When LaNiC2 [Amm2] (r2SCAN structure, axes a < b < c) is calculated with LAK, the mean Fermi velocity is 3.49 ×10⁵ m/s.

We ran r²SCAN with spin–orbit coupling on InPdLi2 [F-43m] (r2SCAN structure) and found that its mean Fermi velocity is 9.87 ×10⁵ m/s.